Calculated properties

- F-43m CdTe containing 4.5×10²⁰ cm⁻³ of Cl_Te defects (3.12% of Te sites), periodic array of neutral dopants, at the undoped r2SCAN+rVV10 lattice, no spin-orbit coupling: LAK on r2SCAN geometries (remark: the same calculation in HSE06 missed its lab check) theoretical band gap change of the undoped host at the same electron concentration in a jellium background -0.004 eV
- F-43m AlSb containing 2.7×10²⁰ cm⁻³ of Te_Sb defects (1.56% of Sb sites), periodic array of neutral dopants, at the undoped r2SCAN+rVV10 lattice, no spin-orbit coupling: LAK on r2SCAN geometries (remark: the same calculation in HSE06 missed its lab check) theoretical band gap change of the undoped host at the same electron concentration in a jellium background 0.000 eV, electron optical effective mass (undoped host, same electron concentration, jellium background) 0.381 mₑ, intraband plasma frequency of the pure host at equal electron doping with a homogeneous neutralizing background 0.984 eV
- anatase TiO2 (I41/amd) doped with H on 1.56% of the O sites (9.1×10²⁰ cm⁻³), periodic array of neutral dopants, at the undoped r2SCAN lattice, no spin-orbit coupling: TASK on r2SCAN geometries (remark: the same calculation in HSE06 missed its lab check) theoretical band gap change of the undoped host at the same electron concentration in a jellium background 0.050 eV, electron optical effective mass (undoped host, same electron concentration, jellium background) 0.910 mₑ, intraband plasma frequency of the pure host at equal electron doping with a homogeneous neutralizing background 1.18 eV
- F-43m SiGe containing 7.3×10²⁰ cm⁻³ of Zn_Si defects (3.12% of Si sites), ordered alloy, periodic array of neutral dopants, at the undoped r2SCAN lattice, no spin-orbit coupling: TASK on r2SCAN geometries (remark: the same calculation in HSE06 missed its lab check) theoretical shift in band-gap energy when the undoped host is given as many holes, balanced by a uniform negative background charge 0.035 eV, m*_opt (undoped host + jellium, same hole concentration) 0.323 mₑ, bare plasma frequency ωp of the pristine host at equal hole density in a uniform neutralising background 2.50 eV
- 1.4×10²¹ cm⁻³ S-doped GaAlAs2 (P-4m2 host, As-site dopant fraction 6.25%), ordered alloy, periodic array of neutral dopants, at the undoped r2SCAN lattice, no spin-orbit coupling: LAK on r2SCAN geometries (remark: the same calculation in HSE06 missed its lab check) theoretical band gap change of the undoped host at the same electron concentration in a jellium background -0.005 eV
- Bi-doped Si3Ge (P-4m2, 3.12% of Ge sites substituted, 3.8×10²⁰ cm⁻³), ordered alloy, periodic array of neutral dopants, at the undoped r2SCAN lattice, no spin-orbit coupling: HSE06 on r2SCAN geometries (remark: this method missed its lab check) theoretical band gap change of the undoped host at the same electron concentration in a jellium background -0.017 eV
- N-site-doped AlN (P63mc, [O]/([O]+[N]) = 2.78%, N_O = 1.3×10²¹ cm⁻³), periodic array of neutral dopants, at the undoped r2SCAN lattice, no spin-orbit coupling: LAK on r2SCAN geometries (remark: the same calculation in HSE06 missed its lab check) theoretical band gap change of the undoped host at the same electron concentration in a jellium background -0.042 eV
- Zn2SnO4 (P4122) with 12.5% Ce substitution for Zn (3.1×10²¹ cm⁻³), periodic array of neutral dopants, site beside 4 O, at the undoped r2SCAN lattice, no spin-orbit coupling: LAK on r2SCAN geometries (remark: the same calculation in HSE06 missed its lab check) theoretical band gap change of the undoped host at the same electron concentration in a jellium background -0.020 eV, increase in the absorption threshold energy on adding the same number of electrons to the undoped host in jellium 1.897 eV, electron optical effective mass (undoped host, same electron concentration, jellium background) 0.571 mₑ, intraband plasma frequency of the pure host at equal electron doping with a homogeneous neutralizing background 2.73 eV
- InSb (F-43m) with Mg on 3.12% of the In sites (4.5×10²⁰ cm⁻³), periodic array of neutral dopants, at the undoped r2SCAN+rVV10 lattice, no spin-orbit coupling: LAK on r2SCAN geometries (remark: the same calculation in HSE06 missed its lab check) theoretical shift in band-gap energy when the undoped host is given as many holes, balanced by a uniform negative background charge -0.002 eV, blue shift of the absorption edge of the undoped host at the same hole concentration in jellium 0.397 eV, m*_opt (undoped host + jellium, same hole concentration) 0.381 mₑ, bare plasma frequency ωp of the pristine host at equal hole density in a uniform neutralising background 1.28 eV
- Pmc21 MgZnO2 doped with 2.6×10^21 cm^-3 In on Mg sites (12.5% substitution), ordered alloy, periodic array of neutral dopants, at the undoped r2SCAN lattice, no spin-orbit coupling: TASK on r2SCAN geometries (remark: the same calculation in HSE06 missed its lab check) theoretical band gap change of the undoped host at the same electron concentration in a jellium background -0.184 eV, increase in the absorption threshold energy on adding the same number of electrons to the undoped host in jellium 1.350 eV, electron optical effective mass (undoped host, same electron concentration, jellium background) 0.593 mₑ, intraband plasma frequency of the pure host at equal electron doping with a homogeneous neutralizing background 2.48 eV